{"formula": "yttrium platinum carbide Y₆Pt₂C", "sg": "C2/m", "case": "temperature: 300", "xc": "Boltzmann equation in PET-OMat, on a structure that the potential relaxed and DFT didn't", "remark": "without scattering by electrons or spins; metallic, and in good metals electrons carry most of the heat; the lattice part leaves out scattering by electrons, so may be too high", "MLIP-based phonon thermal conductivity in the b direction at 300 K from Boltzmann transport theory [W/(m K)]": 1.80, "phonon thermal conductivity along the c axis at 300 K from the BTE with an ML potential [W/(m K)]": 1.24}
{"formula": "Mg3NiO4", "sg": "Pm-3m", "case": "temperature: 300", "xc": "Boltzmann equation in PET-OMat, on a structure that the potential relaxed and DFT didn't", "remark": "without scattering by spins", "MLIP-based phonon thermal conductivity in the b direction at 300 K from Boltzmann transport theory [W/(m K)]": 26.32, "phonon thermal conductivity along the c axis at 300 K from the BTE with an ML potential [W/(m K)]": 26.32}
{"formula": "inverse spinel nickel ferrite", "sg": "Imma", "case": "temperature: 300", "xc": "Boltzmann equation in PET-OMat, on a structure that the potential relaxed and DFT didn't", "remark": "without scattering by spins", "MLIP-based phonon thermal conductivity in the b direction at 300 K from Boltzmann transport theory [W/(m K)]": 20.43, "phonon thermal conductivity along the c axis at 300 K from the BTE with an ML potential [W/(m K)]": 22.25, "experiment": "NiFe2O4 (inverse spinel, Fd-3m): thermal conductivity = 3.8 W/(m K) (298 K, approximate value)"}
{"formula": "Cu₃Mo₂O₈(OH)₂", "sg": "P1̄", "case": "temperature: 300", "xc": "Boltzmann equation in PET-OMat, on a structure that the potential relaxed and DFT didn't", "remark": "without scattering by spins", "MLIP-based phonon thermal conductivity in the b direction at 300 K from Boltzmann transport theory [W/(m K)]": 1.29, "phonon thermal conductivity along the c axis at 300 K from the BTE with an ML potential [W/(m K)]": 1.73}